## Al2NiTi (I4/mmm), +4.5% uniaxial strain along [001]
PBE results
mean transverse strain: -2.017 %